Simulation summary

formula, space group, method, polycrystalline P-wave velocity [km s⁻¹], shear sound speed (polycrystalline) [km s⁻¹], Debye temperature from elastic constants [K]
monoclinic InAl₃As₄, Pm, GGA-PBEsol, 5.165, 2.846, 326.8
orthorhombic B₄PAsSb₂, Amm2, GGA-PBEsol, 7.037, 4.433, 587.6